Computed values

ordered W0.5Mo0.5Se2 (P-6m2, no. 187), substitutional vanadium impurity at the Mo site, -1.6% (0001) epitaxial strain, dopant fraction 1/4 by PBE+D3(BJ) (remark: doubtful: the moment doesn't fit the electron count, so bands are partly filled on this k-mesh) -> net spin magnetization integrated over the cell 0.522 Bohr magnetons, maximum local spin moment 0.197 Bohr magnetons
SnGe5 (C2/m, no. 12) by PBE -> formation energy 0.03 eV/atom
CrFeAl2 (P4/mmm), W substituting for Cr, 1 in 8 by SevenNet-0 (machine-learned potential) -> substitutional energy -0.02 eV
ordered Si0.5Ge0.5 (P3m1, no. 156), substitutional P impurity at the Ge site (P_Ge), 1/18 substitution by PBE (remark: doubtful: it includes the strain energy of another functional's geometry) -> substitutional energy 0.28 eV
PtPdTe4 (P21/c, no. 14) by PBEsol -> shortest interatomic distance 2.704 Å
Ge5Si (R3, no. 146) by rev-vdW-DF2 -> calculated occupied-unoccupied gap 0.000 eV
wurtzite GaP (P63mc, no. 186), (10-10) surface plane, 13.3-Å-thick slab by PBEsol -> IP 5.20 eV; vs experiment: GaP (F-43m): ionisation energy = 6.05 eV
YScAl4N6 (Cm) by rSCAN (remark: doubtful: it includes the strain energy of another functional's geometry) -> formation energy -1.67 eV/atom